Calculated properties

* GaAlN2 [P3m1], +3% biaxial strain in the (0001) plane: DFT (PBEsol) hole eff. mass (directional harmonic avg.) 0.571 m_0, E(ε) − E(0) 25.31 meV/atom, average in-plane stress (σxx + σyy)/2 (tensile > 0) 11.77 GPa
* Ta2VNbO10 [Amm2], at a pressure of 15 GPa: MS2 hole eff. mass (directional harmonic avg.) 1.230 m_0
* Mg2CdHgTe4 [Cm], +1% biaxial strain in the (010) plane: GLLB-SC hole eff. mass (directional harmonic avg.) 0.303 m_0
* Mg2CdHg2Te5 [I-4m2]: DFT-LDA hole eff. mass (directional harmonic avg.) 0.150 m_0
* SnSi3O8 [Fmm2], at 2 GPa: WC (remark: doubtful) hole eff. mass (directional harmonic avg.) 1.892 m_0
* Ta2O5 [Pmmn], uniaxially strained by +2.25% along [010]: DFT (PBEsol) hole eff. mass (directional harmonic avg.) 2.224 m_0, E(ε) − E(0) 5.398 meV/atom, uniaxial stress (tension positive) 5.721 GPa
* SnGeSi4 [C222]: DFT (PBEsol) (remark: doubtful: the gap is so narrow that the bands may be inverted) hole eff. mass (directional harmonic avg.) 0.160 m_0
* In2GaAlO6 [Cm], -3% strain along the [010] axis, no transverse cell relaxation: DFT (PBEsol) hole eff. mass (directional harmonic avg.) 2.463 m_0, E(ε) − E(0) 10.29 meV/atom, uniaxial stress (tension positive) -9.260 GPa
* RbAgO [I4/mmm], under biaxial strain of -0.5% in the (001) plane: DFT (PBEsol) (remark: doubtful) hole eff. mass (directional harmonic avg.) 3.556 m_0
* HfSiO4 [Fmmm], -2.4% strain along the [010] axis, no transverse cell relaxation: DFT (r2SCAN) hole eff. mass (directional harmonic avg.) 1.793 m_0, E(ε) − E(0) 5.815 meV/atom, uniaxial stress (tension positive) -3.051 GPa
* B2 RbCl, +1% biaxial strain parallel to (110), zero out-of-plane strain: GLLB-SC (remark: doubtful) hole eff. mass (directional harmonic avg.) 1.786 m_0
* InAlO3 [R32], under biaxial strain of -2.25% in the (11-20) plane: DFT (PBE) (remark: doubtful) hole eff. mass (directional harmonic avg.) 1.293 m_0
* Li2Cu2NCl [Immm], under biaxial strain of +1% in the (010) plane: DFT (r2SCAN) (remark: doubtful) hole eff. mass (directional harmonic avg.) 1.494 m_0
* GeSiO4 [P21/c], +2.25% uniaxial strain along [001]: DFT (r2SCAN) hole eff. mass (directional harmonic avg.) 1.336 m_0, E(ε) − E(0) 4.469 meV/atom, uniaxial stress (tension positive) 7.841 GPa
* CdPbSSe [P3m1]: revPBE hole eff. mass (directional harmonic avg.) 0.899 m_0
* SnSi4C5 [I-4m2], under biaxial strain of +3% in the (100) plane: DFT (PBEsol) (remark: doubtful) hole eff. mass (directional harmonic avg.) 0.520 m_0
* Ba2ZrPbO6 [I4/m], under biaxial strain of +1.6% in the (001) plane: DFT-LDA (remark: doubtful) hole eff. mass (directional harmonic avg.) 1.696 m_0
* KLaTi2O6 [Fm-3m]: DFT (r2SCAN) (remark: doubtful) hole eff. mass (directional harmonic avg.) 1.246 m_0
* half-Heusler TiNiSi: DFT (PBEsol) hole eff. mass (directional harmonic avg.) 1.142 m_0, G_VRH 101.0 GPa, Hill-averaged Young's modulus 253.2 GPa, c11 290.6 GPa, c12 111.9 GPa
* ScTaO2S2 [R-3m]: DFT (r2SCAN) (remark: doubtful: the gap is so narrow that the bands may be inverted) hole eff. mass (directional harmonic avg.) 0.354 m_0
* LiScO2 [P4_12_12]: DFT (r2SCAN) hole eff. mass (directional harmonic avg.) 4.850 m_0, G_VRH 20.94 GPa, Hill-averaged Young's modulus 57.19 GPa, c11 76.71 GPa, c12 68.86 GPa
* SnPbHf2O6 [Amm2], +2% biaxial strain in the (010) plane, other dimensions held: GLLB-SC (remark: doubtful) hole eff. mass (directional harmonic avg.) 0.782 m_0
* Y2O3 [P2_1/m], under biaxial strain of +1.5% in the (010) plane: DFT (PBE) hole eff. mass (directional harmonic avg.) 1.231 m_0
* CsRbCl2 [P4/mmm], under biaxial strain of -1% in the (001) plane: DFT (PBE) (remark: doubtful) hole eff. mass (directional harmonic avg.) 1.661 m_0
* MoO3, freestanding sheet, under an in-plane biaxial strain of -1.5%: DFT (PBEsol) hole eff. mass (directional harmonic avg.) 1.159 m_0, E(ε) − E(0) 5.445 meV/atom
* HfZrO4 [P-4m2], uniaxially strained by +2% along [100]: DFT (PBE) (remark: doubtful) hole eff. mass (directional harmonic avg.) 1.259 m_0
* Pt3ZnO6 [Cmmm]: DFT (r2SCAN) (remark: doubtful) hole eff. mass (directional harmonic avg.) 0.831 m_0
* Al5PAs2Sb2 [Imm2]: DFT (PBEsol) hole eff. mass (directional harmonic avg.) 0.307 m_0
* 4H-SiC [P63mc], +2% biaxial strain in the (11-20) plane, other dimensions held: DFT (PBE) hole eff. mass (directional harmonic avg.) 0.642 m_0, E(ε) − E(0) 13.96 meV/atom, average in-plane stress (σxx + σyy)/2 (tensile > 0) 10.34 GPa [experiment: unstrained SiC (4H, P63mc): hole mass = 1 m_e (300 K)]
* SnSiC2 [P-4m2]: DFT (PBE) hole eff. mass (directional harmonic avg.) 0.365 m_0
* Li3AgB4C4 [P2/m]: DFT (PBE) hole eff. mass (directional harmonic avg.) 0.344 m_0
* Li4NH [I41/a], +2% biaxial strain in the (100) plane: DFT (PBEsol) hole eff. mass (directional harmonic avg.) 2.316 m_0, E(ε) − E(0) 1.657 meV/atom, average in-plane stress (σxx + σyy)/2 (tensile > 0) 1.736 GPa